Computed values

triclinic Sr2ZrTiB4O12 [P-1] by r2SCAN → bulk modulus 111 GPa
Lu3SiSe2 [P-3m1], (01-12) surface by r2SCAN → surface energy 0.74 J/m2
rhombohedral Ga3RhRu3Nb(01-12) surface [R-3m] by PBEsol → surface energy 2.41 J/m2
pyrite-type platinum diphosphide [Pa-3], temperature: 600, doping: 21 by r²SCAN with spin-orbit coupling → conductivity mass with 10²¹ electrons per cm³ at 600 K 1.27 mₑ, peak power factor with electrons at 600 K for 10 fs 64.5 μW/(cm K²), peak power factor with electrons at 600 K for 10 fs along the best axis 64.5 μW/(cm K²), conductivity mass with 10²¹ holes per cm³ at 600 K 0.34 mₑ, peak power factor with holes at 600 K for 10 fs 71.6 μW/(cm K²), peak power factor with holes at 600 K for 10 fs along the best axis 71.6 μW/(cm K²)
cubic Mn2Np [Fd-3m] by r²SCAN, for the best-conducting or the mean polarisation (remark: above a zero of ε1 at 0.35 eV that is too damped to count) → energy of the lowest plasmon for the best-conducting or the mean polarisation 10.18 eV
trigonal Mn2CoRbO6 [P-31m] by r²SCAN+U (remark: the magnetic order is undecided) → largest atomic moment 2.67 μB, magnetisation 0.50 T, lead of parallel spins over the best other order 0.0 meV per magnetic atom
Ti3AlN2 MAX phase by r2SCAN → density 4.64 g/cm³, energy above competing phases 15 meV/atom, cohesive energy 6.04 eV/atom, states at Fermi level 0.50 per eV per atom
tetragonal Au2Y [I4/mmm] by r2SCAN → volume 20.9 Å³/atom
TlAgAlF7 [Imma] by r²SCAN+rVV10 → density-of-states mass of the electrons 0.68 mₑ, density-of-states mass of the holes 12.96 mₑ, electrons' least distance to the next band, among the states near their edge 2.06 eV, electron mass in the lightest direction 0.64 mₑ, electron mass in the heaviest direction 0.80 mₑ, distance from the electrons' edge to the other spin's 0.00 eV
orthorhombic AlAgTeSe [I2_12_12_1] by r²SCAN+rVV10 → formation energy -0.54 eV/atom
NaSbTeO6 [P321], wavelength: 248, thickness: 2000, diameter: 80, bias: 5, gap: HSE06, bands: semilocal by a photodiode's simulation (drift-diffusion, with HSE06's gap and AMSET on r²SCAN's bands) → photodiode bandwidth 6.16 GHz, quantum efficiency at 248 nm 100 %, bandwidth-efficiency product 6.16 GHz, saturation current density 378.5 A/cm²
hexagonal IrCo3 [P6_3/mmc] by OFR2 → volume 11.4 Å³/atom